DFT results

| formula | space group | method | atomic volume [A^3/atom] |
|---|---|---|---|
| La$_{5}$CoGa | C2/c, monoclinic | r2SCAN | 29.9 |
| YCu$_{4}$Ge$_{2}$ | P4$_{2}$/mnm, tetragonal | r2SCAN | 15.1 |
| CsTlAl$_{2}$Cl$_{8}$ | R$\bar{3}$, rhombohedral | r2SCAN+rVV10 | 30.1 |
| Hf$_{2}$PdPt$_{3}$ | P4mm, tetragonal | r2SCAN | 17.1 |
| TaNi$_{12}$Sn$_{3}$ | P4/mmm, tetragonal | r2SCAN | 12.4 |
| C16H30N2O4 | C2 | r2SCAN+rVV10 | 8.2 |
| SrGa$_{2}$I$_{4}$ | C2/m, monoclinic | r2SCAN+rVV10 | 40.4 |
| Ti$_{13}$In$_{3}$ | Amm2, orthorhombic | r2SCAN | 18.2 |
| SrMgZn2In2 | P-3m1 | r2SCAN | 23.7 |
| Ca$_{3}$YSn$_{12}$ | P4/mmm, tetragonal | r2SCAN | 26.4 |
| AcRhPuO6 | P312 | r2SCAN | 15.1 |
| Mg$_{2}$Ir$_{3}$Sn | R$\bar{3}$m, rhombohedral | r2SCAN | 17.6 |
| La$_{8}$RhIn$_{2}$ | C2/m, monoclinic | r2SCAN | 31.7 |
| PbMn(PO$_{4}$)$_{2}$ | C2/m, monoclinic | r2SCAN+U | 12.4 |
| Cu$_{14}$AgGa | Amm2, orthorhombic | r2SCAN | 12.0 |
| Cs3BiPa2O9 | P-3m1 | r2SCAN | 16.8 |
| Y$_{2}$Bi$_{2}$O | C2/m, monoclinic | r2SCAN+rVV10 | 25.5 |
| Cs$_{2}$RbH$_{3}$ | P$\bar{3}$m1, trigonal | r2SCAN+rVV10 | 29.4 |
| CaIn2Sn6 | C2/m | r2SCAN | 27.4 |
| Dy$_{2}$Ni$_{12}$P$_{7}$ | P$\bar{6}$, hexagonal | r2SCAN | 12.2 |
| Hf$_{4}$AlSn | I422, tetragonal | r2SCAN | 21.1 |
| Bi2O2(C4O4) | C2/m | r2SCAN+rVV10 | 13.5 |
| Li$_{3}$NdHo$_{2}$Te$_{6}$ | C2/m, monoclinic | r2SCAN+rVV10 | 28.7 |
| Sc3O2Se2 | C2/m | r2SCAN | 17.1 |